{"compound": "zinc selenide", "space_group": "F-43m", "system": "Na_Zn at the Zn core of the 30° Shockley partial dislocation, Burgers vector 1/6⟨112⟩, line along ⟨110⟩, glide plane (111), core structure: glide set, unreconstructed, one defect per 16.0 Å of line", "method": "HSE06 on r2SCAN geometries", "remark": "the same calculation in r2SCAN missed its lab check in Si; includes the potential of a charged line, which depends on the cell", "dislocation binding energy of the defect with charge -1, positive if attractive [eV]": 0.97}
{"compound": "O interstitial near the m-HfO2(001)/a-SiO2 interface", "system": "on the a-SiO2 side, 5.5 Å from interface 1, bonds: 1 O at charge +2, 2 Si at charge -2", "method": "HSE", "remark": "one site in one model; its depth differs with its charge", "net spin moment of the cell at charge -1 [μB]": 1, "minimum bond length at the O atom (O–Si bond), charge state -1 [angstrom]": 1.596, "intrinsic atomic orbital charge, O atom, q = -1 [e]": -0.81, "peak single-atom spin from Hirshfeld population analysis, on O, in the -1 charge state [μB]": 0.70}
{"compound": "ligand-exchange pathway from ReF6 + BH3 to ReHF5 + BH2F in the gas phase", "method": "ωB97X-D3(BJ)", "S(products) − S(reactants) at 298 K and 1 bar [J/(mol K)]": 36.6, "ΔZPVE from reactants to products [kJ/mol]": 7.7}
{"compound": "a bilayer of PtSSe (Se-Pt-S from the bottom) on PtSSe (S-Pt-Se from the bottom) in AbC AcB stacking", "system": "sites lettered from the bottom, anions in capitals", "method": "DFT-LDA", "remark": "not checked against measurements", "vertical separation between the closest atomic planes of neighboring layers [angstrom]": 2.772, "electrostatic potential step Δφ across the slab (vacuum above minus below) [mV]": 111.1, "rigid-layer shear (C) mode frequency [1/cm]": 20.8, "out-of-plane rigid-layer mode frequency [1/cm]": 30.0, "average electrostatic potential at the top-layer atoms relative to the bottom-layer atoms [mV]": 99.3}
{"compound": "perovskite phase of GdScO3", "system": "(111) epitaxial film at a biaxial misfit strain of +2%, P21/c phase, pseudocubic axes chosen so that a ≤ b ≤ c", "method": "PBEsol on r2SCAN+rVV10 geometries", "remark": "not checked against measurements", "average Born effective charge of Gd along the a axis [e]": 4.05, "⟨Z*bb⟩ of Gd [e]": 4.05, "site-averaged BEC of Gd along c [e]": 3.48, "average Born effective charge of Sc along the a axis [e]": 4.09, "⟨Z*bb⟩ of Sc [e]": 4.09, "site-averaged BEC of Sc along c [e]": 3.93}
{"compound": "Mg3CdTe4", "space_group": "P-43m", "system": "Bi on Cd's site, an ordered alloy", "method": "DD-RSH-CAM", "remark": "spin-orbit coupling matters here, and is left out; a charge may not be stable", "transition level ε(2+/+) measured from the VBM [eV]": 0.18, "transition level ε(2+/+) measured down from the CBM [eV]": 3.17}
{"compound": "second transition state in the aqueous cleavage of the W-O bond of WO2(OH)-OWO2OH (a cluster model of WO3) by acetic acid", "system": "3 further explicit waters, etchant at 1 mol/L, a path on which the metal first binds the new group; at this point: H transfer", "method": "ωB97M-V/SMD//B3LYP-D4", "Wiberg bond index of the W–O bond to the leaving group": 0.54}
{"compound": "a-SiO2 with 4.1 surface OH sites per nm²", "system": "band of the bend of OH bonded to Si (the 3rd highest in wavenumber of 3 such; one mode per cell) at the reacting site before the step O-H* + O-Si(nPr)Cl2* → (O)2Si(nPr)Cl* + HCl (earlier: Si(nPr)Cl3 binds at O-H and loses Cl as HCl), 1.5 nm² supercell", "method": "GGA-PBEsol", "remark": "not checked against measurements; one small patch, and a learned potential made the glass", "infrared intensity I⊥ (per cell, field perpendicular to the surface plane) [km/mol]": 26}
{"compound": "Sn-substituted Pca2₁ Hf0.5Zr0.5O2, 6.25% of cation sites", "system": "in-plane cell vectors of the polar phase's (111) plane scaled by 0% biaxial strain, own orientation of lowest energy, one special quasi-random Hf15Zr15Sn2O64 cell", "method": "DFT-LDA", "remark": "not checked against measurements", "shortest axis of the pseudocubic unit cell [angstrom]": 4.994, "second-longest pseudocubic lattice parameter [angstrom]": 5.014, "longest cell edge in the pseudocubic setting [angstrom]": 5.202}
{"compound": "aluminum antimonide", "space_group": "F-43m", "system": "fully relaxed (111)[-1-12] shear deformation", "method": "HSE06 on r2SCAN geometries", "remark": "the same calculation in r2SCAN missed its lab check", "ideal shear strength τ_max (estimated at the strain where the r2SCAN stress peaks) [GPa]": 8.06}
{"compound": "diamond cubic silicon", "space_group": "Fd-3m", "system": "Ni_i-In_Si associate, most stable geometry for each charge state", "method": "r²SCAN", "transition level ε(+/0) measured from the VBM [eV]": 0.04, "rate of change with pressure of ET − EV for the (+1/0) level [meV/GPa]": -2, "pressure derivative of the (+1/0) level depth below the conduction-band minimum [meV/GPa]": -15}
{"compound": "V_N–H complex near the SiO2/GaN(1-100) interface", "system": "at a depth of 0.5 Å in the GaN from interface 1", "method": "HSE", "remark": "one site in one model; the defect moves or rebonds away from this site; includes a wider rearrangement of the stack; its depth differs with its charge; not checked against measurements", "binding energy relative to an isolated H atom with the Fermi level at midgap of GaN (positive = bound) [eV]": 2.64}
{"compound": "w-Al0.67Sc0.33N(0001) capacitor (Pt(111) electrodes, shorted, V = 0)", "system": "8 cation planes thick, ordered alloy with zigzag chains of the rarer cation, fcc Pt strained to fit the film, abrupt single-domain model, with 1 N removed and 1 O added for each outermost cation at its top interface, polarized away from the top interface", "method": "RPBE on r2SCAN+rVV10 geometries", "remark": "not checked against measurements", "Φn(top interface) − Φn(stoichiometric top interface) [eV]": -0.04}
{"compound": "non-crystalline In–Ga–Zn oxide with [In]:[Ga]:[Zn] = 2:1:3", "system": "Zn atom (bonded to 4 O; 3.22 Å from the defect) at interstitial H (charge +1; as a hydroxyl; nearest metals Zn at 2.4 Å, Zn at 2.5 Å, Zn at 2.6 Å, Ga at 2.9 Å and Zn at 3.2 Å)", "method": "LAK on r2SCAN geometries", "remark": "such values missed their lab check; a learned potential made the glass; includes a lasting rearrangement of the glass", "nuclear quadrupole coupling constant C_Q of ⁶⁷Zn [MHz]": 19.8}
{"compound": "Ni2Al3", "space_group": "P-3m1", "system": "Co migration by the vacancy mechanism, on Ni's site, paired with a vacancy of Ni", "method": "r²SCAN", "QTAIM charge of Co in the ground-state configuration [e]": -3.26, "local magnetic moment on Co in the most stable configuration [μB]": 0, "relaxation volume in the lowest-energy state [Å³]": -2.2, "minimum Co-Al distance in the ground state [angstrom]": 2.40, "minimum Co-Ni distance in the ground state [angstrom]": 2.73}
{"compound": "α-aluminum oxide", "space_group": "R-3c", "system": "O_i-Ge_Al associate, most stable geometry for each charge state", "method": "DD-r2SCAN", "remark": "not checked against measurements", "charge-state -3 relaxation volume, Fermi level pinned to the valence band edge [Å³]": 24.5, "ΔV_rel (q = -3, EF = EC) [Å³]": 0.3, "formation energy shift per percent of tensile biaxial (001) strain, q = -3, at EF = EV [meV/%]": -998, "lowest slope of formation energy vs. tensile strain among defect orientations, uniaxial stress along [100], charge -3, Fermi level at the valence band maximum [meV/%]": -390, "formation energy change per unit tensile strain under [100] uniaxial stress, highest value over orientations, q = -3, EF at the valence band maximum [meV/%]": -321}
{"compound": "bixbyite yttria", "system": "F_O-Ca_Y associate, most stable geometry for each charge state", "method": "HSE", "remark": "the supercell may bias an open shell's anisotropy; not checked against measurements", "minimum dE_f/dε over defect orientations for biaxial tensile strain in the (001) plane, q = -1, EF at the VBM [meV/%]": -58, "largest (most positive) strain derivative of the formation energy among defect orientations, (001) biaxial tension, charge state -1, Fermi level at the valence band maximum [meV/%]": -43, "lowest slope of formation energy vs. tensile strain among defect orientations, uniaxial stress along [110], charge -1, Fermi level at the valence band maximum [meV/%]": -32, "formation energy change per unit tensile strain under [110] uniaxial stress, highest value over orientations, q = -1, EF at the valence band maximum [meV/%]": -9}
{"compound": "Rh(CH2CHCH2)(CO)2 adsorbed on Si-terminated MnP-type RhSi(011) (axes b < a < c) precovered with 7.6 I per nm²", "system": "1.58 nm² cell", "method": "rev-vdW-DF2", "remark": "a rough estimate, and no saddle; the path's top lies elsewhere", "energy required to push the molecule through the adsorbed layer, relative to the gas [eV]": 1.38}
{"compound": "tetragonal (P42/nmc) ZrO2 with Gd on 12.5% of the cation sites and compensating vacancies on 3.12% of the O sites", "system": "clamped to the polar phase's (001) plane at 0% biaxial strain, in its own lowest orientation, one quasi-random Zr28Gd4O62 cell", "method": "HSE06 on r2SCAN+rVV10 geometries", "remark": "the same calculation in r2SCAN+rVV10 missed its lab check; a more distorted form of the stress-free polar phase is lower; the tetragonal cell is distorted, and is tetragonal only on average", "ΔE relative to the polar Pca2_1 film [meV per formula unit]": -21.4}
{"compound": "beta-silicon nitride", "space_group": "P63/m", "system": "Nb_Si, charge 0, spin 1/2, about Cs symmetry, nucleus: Si with 4 N at 1.71 to 1.76 Å, 3.0 Å from the atom with the most spin, mean of 2 alike", "method": "HSE", "spin-up minus spin-down electron count in the atom's Voronoi cell [electrons]": 0.018, "s contribution to the site's PAW-sphere spin magnetisation [electrons]": 0.002, "Np↑ − Np↓ in the atom's PAW sphere [electrons]": 0.001, "d contribution to the site's PAW-sphere spin magnetisation [electrons]": 0.004}
{"compound": "tetragonal PTO", "system": "Mn_Pb", "method": "DD-RSH-CAM", "closest manganese–oxygen distance, charge state +1 [angstrom]": 1.86, "Mn displacement from the ideal lattice site, charge state +1 [angstrom]": 1.20, "closest manganese–oxygen distance, charge state 0 [angstrom]": 2.14, "Mn displacement from the ideal lattice site, charge state 0 [angstrom]": 0.53, "closest manganese–oxygen distance, charge state -1 [angstrom]": 2.11, "Mn displacement from the ideal lattice site, charge state -1 [angstrom]": 0.58}
{"compound": "CH3NCH2 on Pt(111)", "method": "detailed balance with unit sticking on r2SCAN+rVV10//rev-vdW-DF2", "remark": "the same calculation in rev-vdW-DF2 missed its lab check on binding energies", "log10(kd/s⁻¹) for desorption at 200 °C": -2.1, "log10(kd/s⁻¹) for desorption at 300 °C": 1.5, "log10(kd/s⁻¹) for desorption at 400 °C": 3.9}
{"compound": "the reaction Ni(CH2CHCH2)2* → Ni(CH2CHCH2)(CH2CHCH)* + H* on Ni/Si-terminated NiSi(111) precovered with 7.8 Ni per nm²", "system": "1.16 nm² cell", "method": "r2SCAN+rVV10//rev-vdW-DF2", "remark": "the same calculation in rev-vdW-DF2 missed its lab check on clean surfaces' barriers; the barrier may be far too high, as the path may not begin at the reactant's lowest pose; a lower path, on which other bonds change too, may exist; it binds differently on the clean surface", "change in apparent activation energy relative to the clean surface, both measured from the gas phase [eV]": -1.05}
{"compound": "O-doped 3C-SiC (F-43m) with 3.12% of the Si sites substituted (1.5×10²¹ cm⁻³)", "system": "periodic impurities in the neutral charge state, lattice vectors from r2SCAN before doping, defect point group C2v, SOC off", "method": "HSE06 on r2SCAN geometries", "remark": "not checked against measurements", "net magnetic moment per dopant [μB]": 2, "magnetic moment of the oxygen atom [μB]": 0.12, "contribution of O's neighbours to the magnetic moment [μB]": 0.78}